[ωB97M-V//r²SCAN+rVV10 with a CCSD(T) cluster correction] α-cristobalite SiO2(101) with 4.9 single silanols per nm², reaction O-H* + SbI3 → O-SbI2* + HI (first ligand exchange), 1.63 nm² cell (remark: not checked against measurements): precursor-state adsorption energy before reaction (negative = bound) = -0.82 eV, E(separated products) − E(separated reactants) = 0.36 eV, energy of reaction from isolated reactants to adsorbed products, before any product desorbs = 0.04 eV, desorption energy of the gaseous product = 0.32 eV